Compound  Symmetry  Case  Functional  Remark  Result
FeIn$_{31}$Sn$_{16}$Se$_{16}$  P2  -  r2SCAN+rVV10  -  shear modulus 17 GPa; Young's modulus 44 GPa
La$_{16}$RePd$_{15}$Sb$_{32}$  I$\bar{4}$2m  (101) facet  r2SCAN+rVV10  -  surface energy 1.02 J/m2
Hg$_{12}$Cd$_{11}$CrO$_{24}$  C2/m  -  r2SCANh  -  density 8.81 g/cm³; energy above competing phases 24 meV/atom
MgSc$_2$Te$_4$  Fd$\bar{3}$m  -  r2SCAN+rVV10  -  formation energy -1.32 eV/atom
Hf$_3$HgN  Cmcm  -  HSE06 hybrid DFT  -  computed band gap 0.00 eV
Bi$_2$Mg$_4$O$_9$  P1  spin polarisation off  r2SCAN meta-GGA  -  volume 11.5 Å³/atom
Cu$_{16}$Zn$_8$Sn$_7$RuSe$_{24}$S$_8$  P1  -  HSE06 hybrid DFT  -  computed band gap 1.09 eV
Mo$_2$BC (molybdenum borocarbide)  Cmcm  -  r2SCAN meta-GGA  -  volume 10.3 Å³/atom
CdHfO3  Pnma  -  r2SCAN meta-GGA  -  density 9.06 g/cm³; energy above competing phases 20 meV/atom; cohesive energy 5.97 eV/atom
La$_2$NBr$_2$  R$\bar{3}$m  -  r2SCAN+rVV10  -  shear modulus 18 GPa; Young's modulus 47 GPa
ZrCuGe  Pnma  (101) surface  r2SCAN meta-GGA  -  work function 4.45 eV
Ho$_3$GaS$_6$  Cmc2$_1$  -  r2SCAN+rVV10  4f moments left out  net magnetic moment 0.00 μB/atom
calcite-type GaBO3  R-3c  interstitial Cu  the study of a defect (r2SCAN, against HSE06's band edges)  -  defect's formation energy in mid-gap, under the growth that favours it 4.37 eV; mid-gap cost of interstitial Cu from its element 4.37 eV
Cu$_3$Ag  P4/nmm  (001) facet  r2SCAN meta-GGA  -  surface energy 0.97 J/m2
In$_3$Te$_2$Se$_2$  R$\bar{3}$m  -  GGA-PBEsol  -  formation energy -0.36 eV/atom
YIG garnet  -  (100) facet  r2SCAN meta-GGA  with the H2O split  adsorption energy of H2O -2.23 eV